DFT results

Task: estimate the r²SCAN on r²SCAN+rVV10 geometries result for a Br atom (bonded to 3 Ir of the surface) of reacted TiBr4 (split into Br3Ti (on Ir and O) and Br (on Ir)) on Ir(111), with a quarter layer of O in fcc hollows (2×2) (coverage 0.98 per nm²) (remark: other products may be lower).
Answer: ground-state partial charge on Br from Bader analysis -0.17 e, final-state Bader charge of Br, including the core-hole charge 0.12 e and adsorbate Bader electron gain in the core-hole state (overstates charge transfer) 0.75

Task: estimate the r²SCAN on r²SCAN+rVV10 geometries result for a Br atom (bonded to Hf; Br-Hf 2.56 Å; one of 2 alike) of intact adsorbed HfBr4 on a-SiO2 capped with 2.1 trimethylsiloxy and 2.1 OH groups per nm² (surface coverage 0.69 nm⁻²) (remark: one small patch, and a learned potential made the glass; the surface is metastable, as it has a lower form).
Answer: ground-state partial charge on Br from Bader analysis -0.62 e, final-state Bader charge of Br, including the core-hole charge 0.09 e and adsorbate Bader electron gain in the core-hole state (overstates charge transfer) 0.11

Q: What does r2SCAN meta-GGA give for Br_i in cobalt aluminide in No. 221 (Br at its preferred site, with 4 Co and 2 Al in its coordination shell) (remark: run without spin, though r2SCAN would give the crystal moments)?
A: The q_Bader(Br) is -1.09 e and the Br Bader volume is 16.1 Å3.

Task: estimate the r²SCAN on r²SCAN+rVV10 geometries result for a Br atom (bonded to Ti of the surface; one of 2 alike) of reacted SiBr4 (split into Br2Si (on Si and Ti) and 2 × Br (on Ti)) on TiSi2(001) (Strukturbericht C54, clean surface) (surface coverage 0.64 nm⁻²) (remark: the thin slab distorts; the surface is metastable, as it has a lower form; other products may be lower).
Answer: ground-state partial charge on Br from Bader analysis -0.59 e, final-state Bader charge of Br, including the core-hole charge 0.01 e and adsorbate Bader electron gain in the core-hole state (overstates charge transfer) 0.54

Q: What does r²SCAN on r²SCAN+rVV10 geometries give for a Br atom (in Br3Si; bonded to Si) of reacted SiBr4 (split into Br3Si (on Hf and O) and Br (on Hf)) on hydroxylated (-111) surface of monoclinic HfO2 with 2.3 terminal and 2.3 bridging OH groups per nm² (surface coverage 0.76 nm⁻²) (remark: other products may be lower)?
A: The ground-state partial charge on Br from Bader analysis is -0.66 e, the final-state Bader charge of Br, including the core-hole charge is 0.07 e and the adsorbate Bader electron gain in the core-hole state (overstates charge transfer) is 0.17.

Task: estimate the r2SCAN meta-GGA result for an additional Br atom in a-WN (in one cell, at the most stable site, with nearby atoms W 2.62, W 2.65, N 2.77, N 2.97, W 2.99, W 3.03, W 3.06, W 3.10, W 3.26, W 3.27 Å away) (remark: a most stable site has a host atom moved to another place, and a lower one may have been missed; a learned potential made the glass).
Answer: Bader atomic charge q(Br) -0.56 e, approximate partial atomic volume of bromine 10.9 Å3 and largest displacement of any host atom (here N) 2.23 Å

Q: What does r²SCAN on r²SCAN+rVV10 geometries give for a Br atom (in Br3Zr; bonded to Zr) of the adsorbed product of the step O-H* + ZrBr4 → O-ZrBr3* + HBr on hydroxylated (-111) surface of monoclinic ZrO2 with 4.5 bridging OH groups per nm² (surface coverage 0.75 nm⁻²) (remark: the product may have lower forms)?
A: The ground-state partial charge on Br from Bader analysis is -0.64 e, the final-state Bader charge of Br, including the core-hole charge is 0.09 e and the adsorbate Bader electron gain in the core-hole state (overstates charge transfer) is 0.22.